{"compound": "Cu3AsTe4", "space_group": "I-42m", "method": "DFT-r2SCAN", "volume [Å³ per atom]": 26.5}
{"compound": "SnBi₄S₇", "space_group": "P3̄m1", "method": "rev-vdW-DF2", "volume [Å³ per atom]": 25.8}